Relaxed structures from a DFT study of these cases:
- a Ga vacancy with added 3 H near the interface of pseudomorphic Al0.25Ga0.75N on GaN(0001)
- a Ga vacancy near the interface of pseudomorphic Al0.25Ga0.75N on GaN(0001)

They can include metastable forms and reference structures, such as a clean host or a free molecule. Learned potentials proposed many of the starting structures, and made any amorphous part.

A periodic cell (Al20Ga139H3N160, charge +1, net moment 1 μB), relaxed in r2SCAN:
322
Lattice="12.7344 0 0 0 11.0283 0 0 0 25.7721" pbc="T T T"
N 3.181 1.839 0.671
N 6.365 1.84 0.718
N 9.549 1.839 0.672
N 12.732 1.841 0.716
N 1.588 4.595 0.717
N 4.775 4.595 0.719
N 7.955 4.595 0.719
N 11.142 4.595 0.717
N 3.181 7.355 0.718
N 6.365 7.353 0.674
N 9.549 7.355 0.719
N 12.732 7.353 0.672
N 1.591 10.109 0.716
N 4.771 10.109 0.719
N 7.959 10.11 0.719
N 11.139 10.109 0.717
Ga 1.595 0.923 1.343
Ga 4.768 0.923 1.344
Ga 7.963 0.923 1.345
Ga 11.136 0.923 1.344
Ga 3.181 3.67 1.344
Ga 9.549 3.671 1.345
Ga 1.584 6.437 1.344
Ga 4.778 6.437 1.345
Ga 7.952 6.437 1.346
Ga 11.146 6.437 1.345
Ga 6.365 9.185 1.345
Ga 12.733 9.185 1.343
Ga 6.365 3.677 1.357
Ga 12.732 3.676 1.355
Ga 3.181 9.191 1.356
Ga 9.549 9.191 1.357
N 1.592 0.92 3.296
N 4.772 0.92 3.297
N 7.96 0.92 3.298
N 11.14 0.92 3.297
N 3.182 3.674 3.297
N 6.366 3.676 3.306
N 9.55 3.675 3.298
N 12.733 3.676 3.304
N 1.588 6.434 3.297
N 4.776 6.434 3.298
N 7.956 6.435 3.299
N 11.143 6.434 3.298
N -0.001 9.188 3.297
N 3.182 9.191 3.305
N 6.366 9.188 3.298
N 9.55 9.19 3.305
Ga -0.001 1.837 3.933
Ga 3.182 1.838 3.936
Ga 6.366 1.837 3.934
Ga 9.55 1.838 3.937
Ga 1.591 4.596 3.933
Ga 4.773 4.596 3.934
Ga 7.959 4.596 3.934
Ga 11.141 4.596 3.934
Ga -0.001 7.353 3.937
Ga 3.182 7.351 3.933
Ga 6.366 7.352 3.938
Ga 9.55 7.351 3.934
Ga 1.59 10.11 3.933
Ga 4.775 10.11 3.933
Ga 7.957 10.11 3.934
Ga 11.143 10.11 3.933
N 0 1.837 5.888
N 3.183 1.838 5.889
N 6.367 1.838 5.888
N 9.551 1.838 5.89
N 1.592 4.595 5.888
N 4.775 4.595 5.889
N 7.959 4.595 5.89
N 11.142 4.595 5.889
N 0 7.352 5.89
N 3.184 7.352 5.888
N 6.367 7.352 5.892
N 9.551 7.351 5.89
N 1.591 10.109 5.888
N 4.776 10.109 5.888
N 7.959 10.109 5.889
N 11.143 10.109 5.888
Ga 1.591 0.918 6.521
Ga 4.775 0.919 6.521
Ga 7.959 0.919 6.52
Ga 11.143 0.919 6.521
Ga 0 3.675 6.52
Ga 3.183 3.676 6.52
Ga 6.367 3.676 6.521
Ga 9.551 3.676 6.522
Ga 1.592 6.432 6.521
Ga 4.775 6.433 6.521
Ga 7.959 6.433 6.523
Ga 11.142 6.433 6.522
Ga 0.001 9.191 6.521
Ga 3.183 9.19 6.52
Ga 6.367 9.19 6.521
Ga 9.551 9.19 6.521
N 1.592 0.918 8.478
N 4.775 0.918 8.477
N 7.959 0.919 8.475
N 11.144 0.919 8.476
N 0.001 3.675 8.479
N 3.183 3.675 8.476
N 6.368 3.675 8.481
N 9.551 3.676 8.479
N 1.593 6.431 8.477
N 4.776 6.433 8.479
N 7.96 6.432 8.481
N 11.143 6.433 8.479
N 0.002 9.19 8.477
N 3.183 9.19 8.479
N 6.367 9.189 8.479
N 9.553 9.189 8.481
Ga 0.002 1.836 9.109
Ga 3.183 1.837 9.107
Ga 6.367 1.834 9.107
Ga 9.552 1.836 9.104
Ga 1.594 4.595 9.109
Ga 4.773 4.593 9.105
Ga 7.961 4.594 9.109
Ga 11.144 4.594 9.106
Ga 0.003 7.352 9.105
Ga 3.183 7.351 9.107
Ga 6.368 7.351 9.106
Ga 9.553 7.351 9.109
Ga 1.592 10.11 9.11
Ga 4.775 10.11 9.107
Ga 7.959 10.111 9.105
Ga 11.147 10.11 9.107
N 0.003 1.835 11.069
N 3.184 1.836 11.064
N 6.367 1.83 11.066
N 9.553 1.834 11.061
N 1.596 4.595 11.069
N 4.771 4.592 11.064
N 7.962 4.594 11.075
N 11.144 4.594 11.065
N 3.184 7.349 11.067
N 9.554 7.35 11.075
N 0.005 7.353 11.062
N 6.369 7.351 11.069
N 1.592 10.109 11.07
N 4.777 10.109 11.067
N 7.959 10.113 11.064
N 11.151 10.111 11.066
Ga 1.595 0.918 11.703
Ga 4.772 0.918 11.7
Ga 7.962 0.92 11.7
Ga 11.145 0.92 11.7
Ga 0.004 3.674 11.69
Ga 3.182 3.671 11.702
Ga 6.361 3.669 11.68
Ga 9.559 3.668 11.691
Ga 1.592 6.432 11.701
Ga 4.772 6.428 11.688
Ga 7.96 6.432 11.692
Ga 11.154 6.431 11.691
Ga 0.004 9.188 11.701
Ga 3.184 9.188 11.691
Ga 6.369 9.195 11.688
Ga 9.555 9.199 11.68
N 0.002 3.676 13.643
N 6.359 3.666 13.631
N 3.188 9.186 13.644
N 9.556 9.201 13.631
N 1.624 0.934 13.667
N 4.743 0.932 13.666
N 7.992 0.937 13.666
N 11.116 0.938 13.664
N 3.183 3.637 13.667
N 9.559 3.634 13.657
N 1.566 6.449 13.666
N 4.804 6.442 13.654
N 7.939 6.445 13.686
N 11.185 6.448 13.657
N 0.004 9.153 13.666
N 6.373 9.16 13.654
Ga 7.958 4.571 14.222
Al 6.365 7.352 14.206
Ga 9.573 7.364 14.222
Ga 0.004 1.838 14.278
Al 3.183 1.834 14.266
Ga 6.364 1.828 14.273
Al 9.556 1.833 14.263
Ga 1.593 4.593 14.278
Ga 4.773 4.589 14.274
Ga 11.146 4.594 14.271
Ga 3.186 7.349 14.274
Al 0.01 7.353 14.263
Ga 1.596 10.108 14.279
Ga 4.777 10.106 14.274
Ga 7.963 10.111 14.273
Ga 11.153 10.115 14.274
N 6.188 7.454 16.099
N 3.182 1.834 16.164
N 9.553 1.835 16.163
N 0.004 1.879 16.238
N 6.359 1.853 16.236
N 7.91 4.449 16.189
N 1.558 4.577 16.239
N 4.8 4.568 16.24
N 11.17 4.581 16.237
N 0.007 7.355 16.162
N 3.182 7.383 16.239
N 9.656 7.466 16.188
N 1.629 10.09 16.239
N 4.745 10.087 16.238
N 7.997 10.096 16.239
N 11.129 10.107 16.236
H 7.869 5.425 16.468
H 8.792 7.013 16.47
Ga 1.597 0.92 16.846
Ga 4.759 0.918 16.849
Ga 7.966 0.929 16.848
Ga 11.149 0.931 16.846
Al 0.004 3.675 16.841
Ga 3.17 3.661 16.848
Ga 1.584 6.431 16.848
Ga 0.009 9.188 16.847
Al 3.184 9.186 16.845
Al 6.32 3.63 16.852
Ga 9.581 3.647 16.855
Ga 4.747 6.403 16.874
Ga 11.187 6.424 16.855
Ga 6.379 9.226 16.874
Al 9.572 9.253 16.852
H 7.879 6.479 17.907
N 6.359 3.674 18.735
N 12.728 3.68 18.732
N 3.183 9.189 18.735
N 9.549 9.197 18.734
N 1.622 0.939 18.802
N 4.738 0.939 18.803
N 7.99 0.94 18.804
N 11.108 0.942 18.802
N 3.179 3.639 18.803
N 9.546 3.641 18.802
N 4.802 6.45 18.815
N 1.554 6.452 18.802
N 11.171 6.455 18.802
N 6.366 9.158 18.815
N 12.733 9.153 18.802
N 7.912 6.46 18.922
Ga 0 1.848 19.415
Al 3.178 1.839 19.414
Ga 6.361 1.837 19.421
Al 9.551 1.835 19.415
Ga 1.581 4.591 19.416
Ga 4.771 4.586 19.428
Ga 7.945 4.551 19.439
Ga 11.148 4.592 19.422
Al 0.002 7.356 19.415
Ga 3.17 7.362 19.422
Ga 9.583 7.386 19.439
Ga 1.596 10.109 19.415
Ga 4.758 10.113 19.422
Ga 7.966 10.113 19.428
Ga 11.144 10.115 19.419
Al 6.32 7.379 19.455
N 3.18 1.84 21.299
N 9.548 1.841 21.299
N 6.357 7.357 21.322
N 12.729 7.353 21.299
N 6.364 1.878 21.371
N 12.731 1.878 21.368
N 1.555 4.577 21.369
N 4.804 4.577 21.375
N 7.921 4.576 21.377
N 11.171 4.579 21.37
N 3.179 7.391 21.372
N 9.548 7.394 21.377
N 1.622 10.091 21.368
N 4.739 10.092 21.372
N 7.989 10.093 21.375
N 11.107 10.092 21.369
Ga 1.595 0.924 21.979
Ga 4.763 0.926 21.983
Ga 7.964 0.927 21.985
Ga 11.134 0.926 21.981
Ga 3.177 3.668 21.983
Al 6.36 3.675 21.989
Ga 9.55 3.668 21.988
Al 12.732 3.677 21.98
Ga 1.58 6.437 21.982
Ga 4.771 6.436 21.993
Ga 7.947 6.439 21.992
Ga 11.149 6.438 21.987
Al 3.179 9.192 21.983
Ga 6.362 9.192 21.994
Al 9.549 9.196 21.988
Ga 12.732 9.184 21.981
N 1.624 0.94 23.931
N 4.738 0.941 23.933
N 7.991 0.941 23.934
N 11.105 0.941 23.931
N 3.18 3.637 23.933
N 9.548 3.637 23.935
N 6.364 3.677 23.874
N 12.731 3.678 23.868
N 1.553 6.454 23.932
N 4.806 6.454 23.939
N 7.921 6.454 23.937
N 11.174 6.455 23.935
N 3.181 9.191 23.87
N 6.364 9.153 23.939
N 9.548 9.192 23.873
N 12.731 9.151 23.931
Al 3.18 1.839 24.549
Ga 6.364 1.843 24.543
Ga 12.732 1.844 24.539
Ga 1.584 4.594 24.541
Ga 4.775 4.593 24.544
Ga 7.952 4.593 24.544
Ga 11.145 4.594 24.543
Ga 3.179 7.359 24.543
Ga 9.549 7.359 24.544
Al 12.732 7.354 24.549
Ga 1.593 10.109 24.54
Ga 4.767 10.109 24.544
Ga 7.961 10.11 24.545
Ga 11.137 10.109 24.541
Al 9.549 1.839 24.55
Al 6.363 7.354 24.552

A periodic cell (Al20Ga139H3N160), relaxed in r2SCAN:
322
Lattice="12.7344 0 0 0 11.0283 0 0 0 25.7721" pbc="T T T"
N 3.181 1.841 0.668
N 6.365 1.843 0.714
N 9.549 1.841 0.668
N 12.732 1.843 0.713
N 1.587 4.598 0.713
N 4.774 4.597 0.715
N 7.955 4.597 0.715
N 11.142 4.598 0.714
N 3.18 7.357 0.714
N 6.365 7.355 0.669
N 9.548 7.357 0.715
N 12.732 7.356 0.668
N 1.591 10.112 0.713
N 4.771 10.112 0.714
N 7.959 10.112 0.715
N 11.139 10.112 0.713
Ga 1.594 0.925 1.338
Ga 4.767 0.925 1.339
Ga 7.962 0.925 1.34
Ga 11.135 0.925 1.339
Ga 3.18 3.673 1.339
Ga 9.549 3.673 1.34
Ga 1.584 6.439 1.339
Ga 4.777 6.439 1.339
Ga 7.951 6.439 1.34
Ga 11.146 6.439 1.34
Ga 6.364 9.188 1.339
Ga 12.732 9.188 1.339
Ga 6.364 3.679 1.351
Ga 12.732 3.679 1.351
Ga 3.18 9.194 1.351
Ga 9.549 9.194 1.351
N 1.593 0.922 3.293
N 4.772 0.922 3.294
N 7.96 0.923 3.294
N 11.14 0.922 3.294
N -0.001 3.678 3.301
N 3.183 3.676 3.294
N 6.366 3.678 3.302
N 9.55 3.676 3.294
N 1.589 6.436 3.294
N 4.776 6.436 3.294
N 7.957 6.436 3.294
N 11.144 6.436 3.294
N -0.001 9.19 3.294
N 3.183 9.193 3.301
N 6.366 9.19 3.293
N 9.55 9.192 3.301
Ga 0 1.839 3.931
Ga 3.183 1.84 3.935
Ga 6.366 1.839 3.932
Ga 9.55 1.84 3.935
Ga 1.592 4.598 3.932
Ga 4.774 4.598 3.932
Ga 7.959 4.598 3.932
Ga 11.141 4.598 3.932
Ga 0 7.354 3.935
Ga 3.183 7.353 3.931
Ga 6.367 7.354 3.935
Ga 9.55 7.353 3.932
Ga 1.591 10.112 3.932
Ga 4.776 10.112 3.931
Ga 7.958 10.112 3.931
Ga 11.143 10.112 3.932
N 0.002 1.839 5.886
N 3.185 1.839 5.888
N 6.368 1.839 5.886
N 9.552 1.839 5.887
N 1.594 4.596 5.886
N 4.776 4.596 5.886
N 7.96 4.596 5.886
N 11.144 4.596 5.886
N 0.002 7.353 5.888
N 3.185 7.353 5.885
N 6.369 7.353 5.887
N 9.552 7.353 5.886
N 1.593 10.111 5.886
N 4.777 10.11 5.885
N 7.96 10.11 5.885
N 11.145 10.111 5.886
Ga 1.593 0.919 6.524
Ga 4.776 0.919 6.523
Ga 7.96 0.92 6.522
Ga 11.145 0.92 6.522
Ga 0.002 3.677 6.523
Ga 3.185 3.677 6.523
Ga 6.368 3.677 6.523
Ga 9.552 3.678 6.523
Ga 1.595 6.434 6.524
Ga 4.776 6.434 6.523
Ga 7.961 6.434 6.523
Ga 11.144 6.434 6.523
Ga 0.002 9.192 6.523
Ga 3.185 9.191 6.524
Ga 6.368 9.191 6.523
Ga 9.552 9.191 6.523
N 1.595 0.918 8.477
N 4.777 0.917 8.476
N 7.961 0.919 8.474
N 11.147 0.92 8.475
N 0.004 3.676 8.478
N 3.186 3.676 8.476
N 6.369 3.676 8.479
N 9.553 3.676 8.476
N 1.597 6.433 8.476
N 4.778 6.433 8.475
N 7.963 6.433 8.476
N 11.146 6.434 8.477
N 0.005 9.191 8.476
N 3.187 9.19 8.479
N 6.37 9.19 8.475
N 9.554 9.191 8.479
Ga 0.004 1.837 9.114
Ga 3.187 1.838 9.114
Ga 6.369 1.835 9.113
Ga 9.553 1.836 9.109
Ga 1.597 4.596 9.115
Ga 4.776 4.597 9.114
Ga 7.962 4.596 9.114
Ga 11.146 4.595 9.11
Ga 0.006 7.353 9.111
Ga 3.189 7.351 9.117
Ga 6.37 7.352 9.113
Ga 9.554 7.351 9.114
Ga 1.596 10.11 9.117
Ga 4.78 10.108 9.117
Ga 7.959 10.11 9.113
Ga 11.149 10.111 9.112
N 0.006 1.836 11.07
N 3.188 1.837 11.066
N 6.369 1.83 11.066
N 9.555 1.834 11.061
N 1.599 4.597 11.07
N 4.774 4.597 11.066
N 7.964 4.594 11.069
N 11.147 4.595 11.065
N 3.192 7.348 11.071
N 0.01 7.353 11.062
N 6.373 7.351 11.062
N 9.557 7.35 11.07
N 1.597 10.109 11.072
N 4.784 10.106 11.071
N 7.959 10.111 11.066
N 11.154 10.112 11.066
Ga 1.599 0.918 11.71
Ga 4.777 0.914 11.711
Ga 7.963 0.918 11.707
Ga 11.146 0.921 11.706
Ga 0.006 3.676 11.696
Ga 3.188 3.673 11.71
Ga 6.363 3.67 11.687
Ga 9.558 3.67 11.697
Ga 1.6 6.434 11.712
Ga 4.786 6.434 11.717
Ga 7.959 6.435 11.707
Ga 11.155 6.433 11.698
Ga 0.007 9.188 11.708
Ga 3.191 9.187 11.704
Ga 6.373 9.183 11.717
Ga 9.556 9.197 11.686
N 0.004 3.677 13.644
N 6.361 3.666 13.631
N 3.192 9.185 13.649
N 9.56 9.202 13.63
N 1.626 0.935 13.67
N 4.745 0.928 13.67
N 7.993 0.937 13.668
N 11.117 0.94 13.666
N 3.186 3.637 13.67
N 9.56 3.634 13.657
N 4.821 6.446 13.669
N 7.944 6.444 13.67
N 11.189 6.45 13.657
N 1.571 6.451 13.671
N 6.38 9.147 13.669
N 0.007 9.155 13.669
Ga 7.958 4.581 14.229
Ga 9.566 7.361 14.229
Ga 0.006 1.84 14.283
Al 3.188 1.835 14.275
Ga 6.365 1.83 14.28
Al 9.554 1.835 14.269
Ga 1.597 4.596 14.285
Ga 4.778 4.596 14.287
Ga 11.146 4.596 14.275
Ga 3.202 7.347 14.298
Al 6.384 7.344 14.333
Al 0.012 7.353 14.271
Ga 1.603 10.106 14.287
Ga 4.788 10.097 14.297
Ga 7.961 10.106 14.286
Ga 11.152 10.114 14.279
N 3.181 1.841 16.169
N 9.549 1.842 16.167
N 0.003 1.883 16.241
N 6.356 1.856 16.239
N 7.907 4.457 16.189
N 1.556 4.581 16.242
N 4.799 4.574 16.244
N 11.168 4.582 16.238
N 0 7.355 16.167
N 6.37 7.351 16.179
N 9.649 7.468 16.189
N 1.628 10.093 16.244
N 7.993 10.098 16.244
N 11.129 10.113 16.239
N 3.182 7.382 16.251
N 4.747 10.09 16.251
H 7.792 5.441 16.436
H 8.74 7.075 16.437
Ga 1.599 0.924 16.845
Ga 4.76 0.906 16.846
Ga 7.957 0.92 16.845
Ga 11.143 0.937 16.844
Al 6.318 3.637 16.845
Al 0.002 3.681 16.841
Ga 3.178 3.675 16.846
Ga 1.595 6.441 16.845
Ga 4.836 6.457 16.84
Ga 6.378 9.126 16.84
Ga 0.008 9.188 16.845
Al 3.192 9.184 16.841
Al 9.565 9.252 16.845
Ga 9.566 3.662 16.851
Ga 11.169 6.431 16.851
H 7.798 6.528 17.909
N 6.357 3.677 18.734
N 12.726 3.683 18.734
N 3.179 9.193 18.738
N 9.548 9.201 18.733
N 1.619 0.943 18.805
N 4.735 0.944 18.806
N 7.987 0.944 18.805
N 11.106 0.946 18.803
N 3.176 3.643 18.806
N 9.544 3.645 18.803
N 1.549 6.455 18.805
N 4.799 6.456 18.817
N 11.168 6.458 18.803
N 6.362 9.16 18.816
N 12.73 9.157 18.804
N 7.91 6.463 18.923
Al 3.178 1.843 19.408
Ga 6.358 1.842 19.413
Al 9.546 1.839 19.409
Ga 12.732 1.851 19.41
Ga 1.581 4.597 19.41
Ga 4.77 4.601 19.412
Ga 7.941 4.565 19.424
Ga 11.144 4.596 19.415
Al -0.001 7.358 19.409
Ga 3.175 7.361 19.407
Al 6.318 7.382 19.446
Ga 9.57 7.384 19.424
Ga 1.596 10.11 19.409
Ga 4.764 10.113 19.408
Ga 7.953 10.112 19.412
Ga 11.139 10.116 19.412
N 3.177 1.843 21.299
N 9.546 1.845 21.298
N 6.354 7.362 21.324
N 12.726 7.357 21.298
N 6.362 1.881 21.37
N 12.729 1.882 21.368
N 1.552 4.581 21.369
N 4.802 4.58 21.372
N 7.919 4.58 21.373
N 11.169 4.582 21.37
N 3.175 7.395 21.37
N 9.546 7.397 21.372
N 1.619 10.095 21.368
N 4.736 10.097 21.37
N 7.988 10.096 21.372
N 11.104 10.096 21.368
Ga 1.593 0.927 21.973
Ga 4.761 0.928 21.974
Ga 7.961 0.928 21.975
Ga 11.132 0.929 21.974
Ga 3.177 3.672 21.974
Al 6.358 3.68 21.979
Ga 9.546 3.672 21.978
Al 12.729 3.681 21.975
Ga 1.579 6.442 21.973
Ga 4.768 6.439 21.982
Ga 7.944 6.444 21.981
Ga 11.145 6.442 21.978
Al 3.178 9.195 21.974
Ga 6.359 9.195 21.983
Al 9.545 9.198 21.979
Ga 12.73 9.188 21.973
N 1.622 0.943 23.929
N 4.736 0.944 23.93
N 7.99 0.944 23.93
N 11.103 0.944 23.929
N 3.178 3.64 23.93
N 9.546 3.64 23.931
N 6.362 3.68 23.87
N 12.729 3.68 23.866
N 1.551 6.457 23.93
N 4.803 6.457 23.936
N 7.92 6.457 23.933
N 11.173 6.457 23.931
N 3.179 9.194 23.867
N 6.363 9.157 23.936
N 9.547 9.195 23.869
N 12.73 9.154 23.929
Al 3.179 1.842 24.542
Ga 6.363 1.846 24.535
Al 9.547 1.842 24.543
Ga 12.731 1.847 24.533
Ga 1.583 4.597 24.533
Ga 4.774 4.596 24.536
Ga 7.951 4.596 24.536
Ga 11.143 4.597 24.535
Ga 3.177 7.361 24.535
Al 6.362 7.357 24.544
Ga 9.547 7.361 24.536
Al 12.73 7.357 24.543
Ga 1.591 10.111 24.533
Ga 4.766 10.112 24.535
Ga 7.959 10.113 24.536
Ga 11.136 10.112 24.534

A periodic cell (Al20Ga139H3N160, charge +3, net moment 3 μB), relaxed in r2SCAN:
322
Lattice="12.7344 0 0 0 11.0283 0 0 0 25.7721" pbc="T T T"
N 3.182 1.841 0.67
N 6.365 1.842 0.717
N 9.549 1.84 0.673
N 12.733 1.842 0.716
N 1.589 4.597 0.716
N 4.775 4.597 0.717
N 7.956 4.596 0.718
N 11.143 4.596 0.718
N -0.001 7.355 0.673
N 3.182 7.357 0.716
N 6.366 7.354 0.673
N 9.55 7.356 0.718
N 1.592 10.111 0.715
N 4.772 10.111 0.716
N 7.959 10.111 0.719
N 11.14 10.111 0.718
Ga 1.596 0.924 1.335
Ga 4.769 0.924 1.336
Ga 7.963 0.924 1.338
Ga 11.137 0.924 1.337
Ga 0 3.678 1.348
Ga 3.183 3.672 1.336
Ga 6.366 3.678 1.349
Ga 9.55 3.672 1.338
Ga 1.586 6.438 1.337
Ga 4.78 6.438 1.337
Ga 7.953 6.438 1.338
Ga 11.148 6.438 1.337
Ga 0 9.187 1.337
Ga 3.183 9.192 1.348
Ga 6.366 9.186 1.337
Ga 9.55 9.193 1.349
N 1.59 0.923 3.293
N 4.77 0.923 3.294
N 7.957 0.923 3.295
N 11.137 0.923 3.294
N 3.18 3.676 3.294
N 6.364 3.679 3.302
N 9.547 3.677 3.295
N 12.731 3.679 3.301
N 1.587 6.437 3.294
N 4.774 6.437 3.295
N 7.954 6.437 3.295
N 11.141 6.437 3.295
N 3.18 9.193 3.301
N 6.363 9.191 3.295
N 9.547 9.193 3.302
N 12.731 9.191 3.294
Ga 3.178 1.841 3.932
Ga 6.361 1.84 3.93
Ga 9.546 1.841 3.933
Ga 12.729 1.839 3.929
Ga 1.587 4.598 3.929
Ga 4.769 4.598 3.93
Ga 7.954 4.598 3.931
Ga 11.136 4.598 3.93
Ga 3.178 7.354 3.93
Ga 6.362 7.355 3.934
Ga 9.545 7.354 3.931
Ga 12.729 7.355 3.933
Ga 1.585 10.113 3.929
Ga 4.771 10.112 3.93
Ga 7.952 10.112 3.93
Ga 11.138 10.112 3.93
N 3.181 1.84 5.885
N 6.364 1.84 5.884
N 9.549 1.84 5.886
N 12.732 1.839 5.883
N 1.59 4.597 5.883
N 4.772 4.597 5.885
N 7.957 4.597 5.885
N 11.14 4.597 5.885
N 3.181 7.354 5.884
N 6.365 7.354 5.887
N 9.548 7.353 5.885
N 12.732 7.354 5.886
N 1.589 10.112 5.883
N 4.773 10.111 5.884
N 7.956 10.111 5.885
N 11.14 10.111 5.884
Ga 1.59 0.92 6.522
Ga 4.774 0.92 6.521
Ga 7.957 0.92 6.52
Ga 11.142 0.92 6.522
Ga -0.001 3.677 6.521
Ga 3.182 3.678 6.521
Ga 6.366 3.678 6.522
Ga 9.55 3.678 6.523
Ga 1.591 6.434 6.521
Ga 4.774 6.435 6.522
Ga 7.958 6.434 6.523
Ga 11.141 6.435 6.522
Ga -0.001 9.192 6.522
Ga 3.182 9.192 6.521
Ga 6.365 9.192 6.522
Ga 9.55 9.191 6.522
N 1.588 0.92 8.473
N 4.771 0.921 8.472
N 7.955 0.921 8.471
N 11.14 0.92 8.473
N 3.179 3.677 8.472
N 6.364 3.677 8.476
N 9.547 3.677 8.475
N 12.732 3.677 8.475
N 1.587 6.434 8.473
N 4.771 6.435 8.475
N 7.955 6.434 8.476
N 11.138 6.435 8.474
N 3.178 9.192 8.474
N 6.362 9.192 8.475
N 9.547 9.191 8.476
N 12.731 9.192 8.473
Ga 3.177 1.84 9.111
Ga 6.362 1.837 9.111
Ga 9.546 1.837 9.109
Ga 12.73 1.838 9.114
Ga 1.587 4.597 9.113
Ga 4.768 4.596 9.11
Ga 7.955 4.596 9.113
Ga 11.138 4.596 9.11
Ga 3.176 7.353 9.111
Ga 6.361 7.354 9.111
Ga 9.546 7.352 9.113
Ga 12.73 7.354 9.11
Ga 1.585 10.112 9.114
Ga 4.769 10.112 9.11
Ga 7.953 10.113 9.109
Ga 11.14 10.111 9.112
N 3.178 1.84 11.061
N 6.363 1.833 11.063
N 9.548 1.835 11.058
N 12.732 1.836 11.066
N 1.59 4.598 11.066
N 4.767 4.596 11.062
N 7.958 4.595 11.071
N 11.14 4.595 11.062
N 9.547 7.35 11.069
N 3.176 7.352 11.063
N 6.362 7.354 11.066
N 12.731 7.354 11.06
N 1.585 10.111 11.067
N 4.769 10.114 11.062
N 7.953 10.114 11.061
N 11.143 10.111 11.065
Ga 1.59 0.92 11.707
Ga 4.768 0.921 11.704
Ga 7.957 0.921 11.704
Ga 11.14 0.919 11.705
Ga -0.001 3.675 11.695
Ga 3.178 3.674 11.706
Ga 6.357 3.672 11.685
Ga 9.555 3.669 11.696
Ga 1.586 6.434 11.706
Ga 4.765 6.432 11.695
Ga 7.954 6.434 11.697
Ga 11.145 6.431 11.697
Ga 3.178 9.191 11.695
Ga 6.361 9.199 11.694
Ga 9.547 9.196 11.686
Ga 12.731 9.189 11.707
N 6.356 3.671 13.632
N 12.732 3.675 13.643
N 3.176 9.191 13.642
N 9.542 9.195 13.634
N 1.618 0.936 13.666
N 4.737 0.94 13.663
N 7.985 0.938 13.665
N 11.111 0.933 13.664
N 3.179 3.643 13.665
N 9.555 3.632 13.655
N 4.792 6.449 13.653
N 7.917 6.447 13.681
N 11.17 6.444 13.656
N 1.554 6.451 13.665
N 6.359 9.168 13.651
N 12.728 9.153 13.667
Ga 7.956 4.572 14.226
Al 6.342 7.367 14.21
Ga 9.545 7.35 14.237
Al 3.177 1.84 14.269
Ga 6.359 1.833 14.278
Al 9.551 1.83 14.264
Ga 12.732 1.836 14.281
Ga 1.588 4.595 14.282
Ga 4.769 4.596 14.276
Ga 11.142 4.591 14.276
Ga 3.172 7.354 14.279
Al 12.728 7.351 14.266
Ga 1.585 10.11 14.283
Ga 4.763 10.116 14.277
Ga 7.952 10.112 14.277
Ga 11.139 10.108 14.279
N 6.269 7.427 16.116
N 3.178 1.843 16.165
N 9.555 1.82 16.162
N 0.001 1.873 16.239
N 6.359 1.868 16.238
N 7.939 4.449 16.191
N 1.56 4.58 16.24
N 4.806 4.581 16.238
N 11.175 4.569 16.24
N 0.003 7.352 16.166
N 3.179 7.39 16.238
N 9.743 7.499 16.171
N 1.617 10.092 16.241
N 4.729 10.103 16.236
N 7.98 10.097 16.241
N 11.117 10.096 16.239
H 7.136 6.999 16.422
H 8.015 5.42 16.477
Ga 1.596 0.922 16.848
Ga 4.754 0.928 16.847
Al 0.009 3.671 16.844
Ga 3.176 3.668 16.848
Al 3.174 9.194 16.843
Ga 7.959 0.931 16.85
Ga 11.146 0.925 16.85
Al 6.332 3.65 16.853
Ga 9.593 3.625 16.857
Ga 1.59 6.433 16.85
Ga 4.748 6.424 16.86
Ga 11.186 6.404 16.873
Ga 0 9.184 16.851
Ga 6.346 9.242 16.86
Al 9.546 9.254 16.871
H 8.03 6.483 17.907
N 0 3.678 18.736
N 6.367 3.681 18.737
N 3.182 9.192 18.736
N 9.547 9.199 18.749
N 1.624 0.94 18.805
N 4.74 0.943 18.804
N 7.99 0.941 18.806
N 11.111 0.94 18.806
N 3.185 3.643 18.804
N 9.554 3.636 18.805
N 11.18 6.45 18.816
N 1.561 6.453 18.805
N 4.811 6.456 18.805
N 6.364 9.16 18.806
N 12.732 9.152 18.807
N 7.943 6.463 18.919
Ga 0.003 1.847 19.415
Al 3.181 1.841 19.411
Ga 6.363 1.842 19.417
Al 9.552 1.832 19.417
Ga 1.587 4.593 19.415
Ga 4.778 4.594 19.42
Ga 7.957 4.554 19.436
Ga 11.154 4.587 19.426
Al 0.01 7.355 19.417
Ga 3.179 7.364 19.416
Al 6.336 7.378 19.436
Ga 1.596 10.11 19.413
Ga 4.759 10.115 19.417
Ga 7.959 10.114 19.427
Ga 11.145 10.115 19.421
Ga 9.599 7.389 19.456
N 3.183 1.841 21.301
N 9.55 1.84 21.304
N 0.001 7.354 21.305
N 6.367 7.356 21.311
N 0 1.878 21.371
N 6.366 1.879 21.372
N 1.559 4.579 21.371
N 4.809 4.58 21.373
N 7.927 4.578 21.378
N 11.174 4.578 21.377
N 3.185 7.392 21.371
N 9.557 7.396 21.392
N 1.624 10.093 21.37
N 4.742 10.093 21.372
N 7.99 10.094 21.378
N 11.11 10.094 21.375
Ga 1.597 0.924 21.974
Ga 4.767 0.926 21.976
Ga 7.963 0.927 21.979
Ga 11.137 0.926 21.978
Al 0.001 3.677 21.978
Ga 3.182 3.671 21.975
Al 6.364 3.677 21.982
Ga 9.553 3.668 21.984
Ga 1.587 6.438 21.977
Ga 4.778 6.438 21.982
Ga 7.954 6.44 21.987
Ga 11.156 6.437 21.987
Ga 0.001 9.186 21.977
Al 3.182 9.193 21.976
Ga 6.364 9.19 21.984
Al 9.551 9.199 21.988
N 1.625 0.941 23.933
N 4.739 0.941 23.933
N 7.991 0.942 23.936
N 11.107 0.942 23.935
N 3.182 3.639 23.933
N 9.549 3.639 23.938
N -0.001 3.678 23.872
N 6.365 3.679 23.873
N 1.557 6.455 23.934
N 4.808 6.455 23.936
N 7.923 6.455 23.938
N 11.177 6.455 23.94
N 3.182 9.192 23.871
N 6.365 9.154 23.938
N 9.549 9.195 23.878
N 12.733 9.153 23.934
Ga -0.001 1.844 24.532
Al 3.181 1.84 24.54
Ga 6.364 1.844 24.533
Al 9.549 1.84 24.544
Ga 1.587 4.595 24.532
Ga 4.776 4.595 24.533
Ga 7.953 4.594 24.535
Ga 11.146 4.594 24.535
Al 0 7.354 24.543
Ga 3.182 7.359 24.533
Al 6.365 7.355 24.544
Ga 9.55 7.359 24.536
Ga 1.594 10.11 24.531
Ga 4.769 10.11 24.533
Ga 7.96 10.111 24.536
Ga 11.139 10.111 24.534
